Within rMS-RPBEl, LiNbO3-type MgO3Si is found to have a m_e* of 0.42 m₀.